At the transition-state theory on r2SCAN+rVV10 level, the reaction MoCp2H2 → C10H11Mo* + H* (by C-H scission; MoCp2H2 = bis(cyclopentadienyl)dihydridomolybdenum) at a full inhibitor layer of acetic acid (bound by AcOH → C2H3O2* + ½ H2; 7.4 per nm²), less one molecule per cell, on clean (110) facet of W (1.48 nm² cell, gas at 10 Pa) (remark: not checked against measurements; a higher saddle may lie on the way; a product has no bond to the surface, and might desorb; with estimated vibrations) shows a log10 of the site-normalised net rate (s⁻¹) at 150 °C, parallel reactions not considered of -34.3, a log10 of the site-normalised net rate (s⁻¹) at 250 °C, parallel reactions not considered of -27.9 and a log10 of the site-normalised net rate (s⁻¹) at 350 °C, parallel reactions not considered of -23.6.
At the transition-state theory on ωB97M-V//r2SCAN+rVV10 level, the reaction Hf(NMe2)4 → HfC8H24N4(H)* (in which the surface's O-H bond parts, with what it took from the surface in brackets; Hf(NMe2)4 = tetrakis(dimethylamido)hafnium) at a full inhibitor layer of methanesulfonic acid (bound by MeSO3H + OH* → CH3SO3* + H2O; 4.2 per nm²), less one molecule per cell, on amorphous HfO2 with 6.7 OH per nm² (1.19 nm² cell, gas at 10 Pa) (remark: not checked against measurements; one patch of a glass that a learned potential made; the product can fall back, so it assumes a further step that takes 1 s; the reference layer relaxed to a lower form; with estimated vibrations) shows a log10 of the site-normalised net rate (s⁻¹) at 150 °C, parallel reactions not considered of -5.1, a log10 of the site-normalised net rate (s⁻¹) at 250 °C, parallel reactions not considered of -8.1 and a log10 of the site-normalised net rate (s⁻¹) at 350 °C, parallel reactions not considered of -10.1.